Computed values

Task: estimate the MACE-MPA-0 (machine-learned potential) result for zinc-blende GaP (F-43m) (+1.6% biaxial strain in the (001) plane).
Answer: lowest zone-center optical phonon frequency (negative if imaginary) 320.7 cm⁻¹

Task: estimate the r²SCAN result for MgCu (Pm-3m).
Answer: cell volume per atom 15.1 Å³ per atom

Q: What does PBEsol give for rock-salt ScAs (Fm-3m)?
A: The Poisson's ratio (Voigt–Reuss–Hill average) is 0.243, the vL (polycrystal) is 5.826 km/s, the vt (polycrystal) is 3.395 km/s and the elastic Debye temperature θD is 414.0 K.

Q: What does PBE give for NbMgC2 (P4/mmm)?
A: The cell volume per atom is 11.4 Å³ per atom.

Task: estimate the PET-MAD-S 1.6 (machine-learned potential) result for YCuS2 (I-42d).
Answer: compression modulus 67 GPa

Task: estimate the PBEsol result for CdLa2SiO6 (P4/mmm) (keeping the La2CoSiO6 lattice).
Answer: mean distance to the closest neighbouring atom 1.958 angstrom and mean bond length between the Cd site and its 4 nearest neighbours 1.871 angstrom

Q: What does r²SCAN give for GaCuAsBr (I212121)?
A: The theoretical minimum direct energy gap is 0.488 eV.

Task: estimate the r²SCAN result for KCuH3 (I4/mcm) (+2.4% uniaxial strain along [110]) (remark: doubtful: the cells may differ in a second way, such as a distortion that only some of them made, so their differences needn't come from the stated change).
Answer: lowest zone-center optical phonon frequency (negative if imaginary) 45.20 cm⁻¹